{"compound": "PtSnSe4", "space_group": "C2/m", "system": "ultrathin sheet, 1 layer", "method": "SCAN", "valence band maximum below the vacuum level [eV]": 5.76}
{"compound": "Mo2WS6", "system": "ultrathin sheet", "method": "PBE", "valence band maximum below the vacuum level [eV]": 5.82}
{"compound": "GaS", "system": "sheet", "method": "PBE", "valence band maximum below the vacuum level [eV]": 6.27}
{"compound": "alpha-quartz SiO2", "system": "(0001) surface plane, 10.9 Å film", "method": "r2SCAN", "valence band maximum below the vacuum level [eV]": 8.69, "measured": "SiO2 (amorphous): ionisation energy 9.4 eV"}
{"compound": "double perovskite InAgCs2F6", "space_group": "Fm-3m", "system": "(110) surface plane, 9.6 Å film", "method": "PBEsol", "valence band maximum below the vacuum level [eV]": 6.07}
{"compound": "Zn2SeTe", "space_group": "P3m1", "system": "(11-20) surface plane, 8.2 Å film", "method": "LAK", "valence band maximum below the vacuum level [eV]": 5.68}
{"compound": "rock-salt PbTe", "space_group": "Fm-3m", "system": "(001) surface plane, 16.4 Å film", "method": "r²SCAN+rVV10", "valence band maximum below the vacuum level [eV]": 4.82, "measured": "PbTe (Fm-3m): ionisation energy 5 eV (photoemission threshold)"}
{"compound": "thenardite (Na2SO4)", "space_group": "Fddd", "system": "(010) surface plane, 9.5 Å film", "method": "WC", "valence band maximum below the vacuum level [eV]": 6.35}